Compound & Symmetry & Case & Functional & Remark & Result \\
\hline
orthorhombic Zn$_{5}$CdO$_{6}$ & Pmm2, no. 25 & indium-for-zinc substitution (site 1 of 3), 1 in 10 & vdW-DF-cx & - & computed occupied-unoccupied gap 0.000 eV \\
monoclinic Ge$_{2}$Si$_{3}$O$_{10}$ & C2, no. 5 & neutral vacancy on the germanium sublattice, 30-atom cell & PBE0@PBE & - & computed largest energy gap near the Fermi level 6.025 eV; computed occupied-unoccupied gap 6.025 eV \\
monoclinic YNaC$_{2}$O$_{6}$ & C2, no. 5 & gallium-for-carbon substitution, 1 in 6 & SevenNet-0+D3(BJ) (machine-learned potential) & - & energy of substitution 2.4 eV \\
trigonal Hg$_{3}$Cd$_{3}$S$_{3}$TeSe$_{2}$ & P31m, no. 157 & - & PET-MAD-S 1.6 (machine-learned potential) & - & V/N 28 Å³/atom \\
germanium (Ge) & - & (001) face, 10.0 Å film, hydrogen-capped & SCAN & - & conduction band minimum below the vacuum level 3.5 eV \\
B6N3AsP2 & P31m & - & HSE03 & doubtful: the step to a band edge, which was taken from another method's bands, may not hold here & computed bandgap energy 0.6 eV \\
monoclinic AgCu$_{2}$TeS$_{3}$Cl & Cm, no. 8 & - & PET-OMat-S+D3(BJ) (machine-learned potential) & - & transverse elastic wave velocity in the polycrystal 1.940 km s⁻¹; θ$_{D}$ from elastic constants 236.3 K \\
Mg$_{2}$Sb$_{2}$Se$_{5}$S & - & two-dimensional (2D) nanosheet & DFT-PBE & doubtful: the cell and its end members may not have kept one structure & E$_{mix}$ (reference: MgSbSe$_{3}$ and MgSbS$_{3}$ sheets of the same type) -0.016 meV atom⁻¹ \\
hexagonal AgCo(11$\bar{2}$0) surface & P$\bar{6}$m2, no. 187 & 8.0 Å film & DFT-PBEsol & - & DOS near E$_{F}$ (about ±0.2 eV) 1.063 states/eV per atom; electron spin polarization in an energy window around E$_{F}$ -66.98 %; largest single-site spin moment (m$_{max}$) 1.776 μ_B \\
rhombohedral KRbCl$_{2}$ & R$\bar{3}$m, no. 166 & - & PBE0@PBE & - & computed direct band gap 7.206 eV \\
orthorhombic Ag$_{4}$K$_{3}$CsO$_{4}$ & Imm2, no. 44 & - & mBJ & - & electron effective mass m* 0.68 m_0 \\
tetragonal TaVC$_{2}$(110) surface & P4/mmm, no. 123 & 4.3 Å film & r2SCAN+SOC & - & DOS near E$_{F}$ (about ±0.2 eV) 0.469 states/eV per atom \\
Ge8SnSi & Cm & - & PET-MAD-S 1.6 (machine-learned potential) & - & polycrystalline shear modulus in the Voigt-Reuss-Hill approximation 36.49 GPa; polycrystalline Young's modulus (Hill) 91.25 GPa; ω$_{max}$(Γ) of the simulation cell 372.6 cm⁻¹; mixing energy relative to Ge$_{4}$Si and Ge$_{4}$Sn in the Imm2 structure 6.161 meV atom⁻¹; Poisson's ratio (Hill) 0.250; theoretical Vickers hardness (H$_{v}$, empirical model) 5.510 GPa \\
trigonal SnSi$_{5}$C$_{6}$ & P3m1, no. 156 & phosphorus-for-carbon substitution (site 2 of 6), 1 in 24 & MACE-MPA-0+D3(BJ) (machine-learned potential) & - & energy of substitution 1.7 eV \\
Cd3HgSe4 & P-43m & - & DFT-PBE & - & ρ$_{calc}$ 5.895 g/cm3; average distance from each atom to its closest neighbor 2.690 Å; a-axis lattice constant 6.219 Å; avg. distance from Hg to its 4 NNs 2.712 Å; avg. distance from Cd to its 4 NNs 2.686 Å \\
magnesium selenide (MgSe) & - & (11$\bar{2}$0)-oriented film, about 8 Å thick & hybrid DFT (HSE06) & - & computed direct band gap 3.859 eV \\
monoclinic W$_{4}$SeTe$_{7}$ & Pm, no. 6 & - & PBE+D3(BJ) & - & formation energy per atom -0.1 eV atom⁻¹ \\
rhombohedral Pb$_{5}$S$_{3}$Te$_{2}$(11$\bar{2}$0) surface & R$\bar{3}$m, no. 166 & 6.5 Å film & DFT-PBEsol & - & surface formation energy 0.6 J/m² \\
Nb3Al8 & C2/m & (110) surface, 3.5 Å film & DFT-PBE & - & DOS near E$_{F}$ (about ±0.2 eV) 0.574 states/eV per atom \\
monoclinic Al$_{4}$Ag$_{3}$(100) surface & C2/m, no. 12 & 5.7 Å film & DFT-PBEsol & - & electron work function 4.2 eV \\
cubic TeSe$_{3}$ & Im$\bar{3}$m, no. 229 & - & PBE+D3 & - & V/N 25 Å³/atom \\
In$_2$AlGaP$_4$ & Cm, no. 8 & (010)-oriented surface, 4.0 Å thick & DFT (r2SCAN) & - & computed direct band gap 2.467 eV \\
rhombohedral CuNa$_{5}$Sb$_{2}$ & R$\bar{3}$m, no. 166 & - & PBE+D3(BJ) & - & formation energy per atom -0.3 eV atom⁻¹ \\
cadmium diiodide (CdI$_{2}$) & - & two-dimensional (2D) nanosheet, under +2.25% of biaxial strain in its plane & DFT-PBEsol & - & a-axis lattice constant 4.316 Å; thickness excluding van der Waals radii 3.329 Å \\